Computed values

With ωB97X-D3(BJ), we obtain for the transition state for the gas-phase protolysis reaction Ga(CH$_3$)$_2$(OH) + H$_2$O → Ga(CH$_3$)(OH)$_2$ + CH$_4$ (on the singlet surface) a magnitude of the imaginary frequency of 1399 cm-1, a Ga-H distance (additional bond between the two reactants) of 1.85 Å, a Ga-H Mayer bond order (additional bond between the two reactants) of 0.13 and a total Hirshfeld charge on the first reactant's atoms of 0.04 e.
Calculations on substitutional P on the C site at a pure-edge threading dislocation (b = a) in SiC (space group P6$_3$mc) (4H polytype, b = 1/3⟨11-20⟩, line direction [0001], slip plane (1-100), lowest-energy core found, defect spacing 10.1 Å along the line) with dielectric-dependent r2SCAN hybrid on r2SCAN geometries (remark: the same calculation in r2SCAN missed its lab check in Si; may not be converged with the cell's size; a better reconstructed core would probably bind less) yield a binding energy to the dislocation (positive if they attract, Fermi level at mid-gap, charge 0 at the core and +1 in the bulk) of 3.91 eV.
With DFT (r2SCAN), we obtain for interstitial N paired with W substituting for Mo in Mo (space group Im-3m) (supercell of 108 sites, pair distance 4.85 Å, 1 shared host neighbour, N with 6 neighbouring Mo) a change in the relaxation volume on pairing of 0.0 Å³, a largest displacement of a host atom of 0.36 Å, a Bader charge of W of -0.12 e, a shortest W-Mo distance of 2.69 Å, a displacement of W off the lattice site of 0.12 Å and a Bader charge of N of -1.51 e.
With hybrid DFT (HSE06), we obtain for a Ge vacancy near the interface of GeO2 on Ge(001) (5.1 Å into the Ge from interface 1, at a site bonded to 4 Ge) (remark: one site in one model; a nearby site is lower; a lower state of another sort isn't counted; not converged with the cell's size; this method missed its lab check) an effective correlation energy U (charge -3) of 0.21 eV.
With LAK on r2SCAN geometries, we obtain for an O atom (bonded to 1 In, 1 Ga and 2 Zn; to 2 In, 1 Ga and 1 Zn without the defect; 3.39 Å from the defect) at an O vacancy (charge 0; the missing O was bonded to 2 In and 2 Zn; nearest metals In at 1.9 Å, In at 1.9 Å, Zn at 2.2 Å, Zn at 2.3 Å and Ga at 3.4 Å) in amorphous InGaZnO4 (cooled at 3 K/ps) (remark: such values missed their lab check; a learned potential made the glass) a quadrupole coupling C_Q of ¹⁷O of -3.22 MHz.
Calculations on an O atom (bonded to 3 Ga; 3.90 Å from the defect) at interstitial H (charge -1; as a hydroxyl; nearest metals Ga at 2.4 Å, Ga at 2.4 Å, Ga at 2.7 Å, Zn at 2.8 Å and Ga at 3.1 Å) in a-GaZnO (Ga:Zn = 2:1) with DFT (r2SCAN) (remark: such values missed their lab check; a learned potential made the glass; metals trap two of the electrons; includes a lasting rearrangement of the glass) yield a quadrupole coupling C_Q of ¹⁷O of 5.42 MHz and a field-gradient asymmetry η of 0.13.
Calculations on the reaction ScBr* + F* + HBr(g) → ScBr2* + HF(g) at a top Sc atom (originally bonded to 6 F) on ScF3(100) at its sixfold site (1.62 nm² cell) with r2SCAN+rVV10 (remark: not checked against measurements) yield a reaction energy of the ligand's uptake of -0.02 eV.
With r2SCAN on r2SCAN+rVV10 geometries, we obtain for the reaction Si-CH3 + HBr → Si-Br + CH4 of one molecule with one Si-CH3 bond in organosilicate glass (SiCOH) with one methyl group to three Si (modelled as Si30C10O55H30) (at one 1.83 Å bond picked as typical, with the attacked Si bonded to 3 O and 1 C, and the leaving C to 3 H and 1 Si at angles of 110°, 110° and 112° to the bond) (remark: not checked against measurements; the glass is a bond-switching model) an energy of the molecule beside the bond before it reacts (relative to the free gas and the empty glass) of 0.35 eV.